First-principles data

HSE06 predicts that rhombohedral Np$_{3}$SrBa$_{2}$N$_{8}$ (R3m) has a calculated direct band gap of 1.85 eV. r²SCAN+rVV10 gives triclinic PbRb$_{2}$SeS$_{2}$ (P$\bar{1}$) an energy above the ground-state hull of 74 meV atom⁻¹, a cohesive energy per atom of 3.17 eV per atom, a ρ of 4.23 g/cm³ and a heat of formation with spin-orbit effects included of -0.877 eV per atom. r2SCAN gives Fr2SeF6 (P-3m1) an electron DOS mass m$_{de}$ of 2.2 m₀, an effective DOS N$_{c}$ (T = 300 K) of 8.1e+19 per cm³, an energy difference between the first and second conduction bands of 0.53 eV, a m$_{h}$ of 20 m₀, a valence band DOS mass of 24 m₀ and a 300 K effective density of valence-band states N$_{V}$ of 2.9e+21 per cm³. r²SCAN+rVV10 gives Na2Pb3ZrTe6 (C2/m) a centroid of the occupied Te 5s PDOS (E$_{VBM}$ = 0) of -10.97 eV, a Te 5p orbital occupancy per atom of 4.6 and a centroid of the occupied Te 5p PDOS (E$_{VBM}$ = 0) of -2.35 eV. r2SCAN gives orthorhombic Zn$_{4}$AgPdLa$_{2}$ (Amm2) an imaginary part of the interband dielectric function at 0.5 eV of 73, an imaginary part of the interband dielectric function at 0.75 eV of 52, an imaginary part of the interband dielectric function at 1 eV of 41, an imaginary part of the interband dielectric function at 1.25 eV of 27, an imaginary part of the interband dielectric function at 1.5 eV of 22 and an imaginary part of the interband dielectric function at 2 eV of 21. HSE06 predicts that monoclinic Ga$_{2}$Si$_{2}$O$_{7}$ (C2/m) has a calculated direct band gap of 5.74 eV and a calculated E$_{g}$^SOC of 5.74 eV. r²SCAN+U gives MnInF3 (Ama2) an average atomic basin volume of manganese from Bader analysis of 12.2 Å3, an average atomic basin volume of indium from Bader analysis of 30.7 Å3 and an average atomic basin volume of fluorine from Bader analysis of 16.5 Å3. r2SCAN gives monoclinic Nb$_{2}$Ta$_{3}$Ti$_{2}$ (C2/m) a color coordinate L* of 74, a redness (a*) of 7, a b* value of -2 and a C* (CIELAB color) of 7. r2SCAN predicts that orthorhombic Ga$_{2}$RhLa$_{3}$ (Pnma) has a cell volume per atom of 27.4 Å3/atom. HSE06 gives tetragonal UK$_{3}$O$_{2}$F$_{5}$ (I4$_{1}$/a) a calculated direct band gap of 5.18 eV, a calculated E$_{g}$^SOC of 4.76 eV and a calculated spin-orbit-corrected direct band-gap energy of 4.76 eV. r2SCAN gives tetragonal Ir$_{2}$EuGeSi (I4mm) a calculated band gap E$_{g}$ of 0.00 eV. r2SCAN predicts that hexagonal SnPdRh (P6$_{3}$/mmc) has a Fermi-level DOS projected onto Rh 4d orbitals (per eV per Rh atom) of 0.48, a Fermi-level DOS projected onto Pd 4d orbitals (per eV per Pd atom) of 0.21, a Fermi-level DOS projected onto Sn 5s orbitals (per eV per Sn atom) of 0.029 and a Fermi-level DOS projected onto Sn 5p orbitals (per eV per Sn atom) of 0.25.